Simulation summary

formula	space group	method	electronic permittivity by r2SCAN
Hf2Na6O7	P-1, #2	r²SCAN	3.13
Al2CTe	I-42d	r²SCAN	8.36
stannite-type CuGaS4Zn2	-	r²SCAN	6.29
Ba2PbTeO6	C2/m	r²SCAN	4.58
SbSe3Y	P21/m, #11	r²SCAN	8.55
In2S4Te	C2/m, #12	r²SCAN	7.92
NbO20Ta3V4	Pm, #6	r²SCAN	4.49
BKMgO3	P213, #198	r²SCAN	2.37
Al3GaP4	P-43m, #215	r²SCAN	7.83
Li2TeCl6	P-31m	r²SCAN	3.71
LiNbO3-type MgO3Sn	-	r²SCAN	3.74
CdSb2Si	I-42d, #122	r²SCAN	14.59
Cd(C5H3O2N2)(N3)	P21/c	r²SCAN	2.91
InO14P4Sb	Pna21, #33	r²SCAN	2.75
Sc2(CN2)3	R-3c	r²SCAN	4.35
InO3Y	R-3, #148	r²SCAN	4.06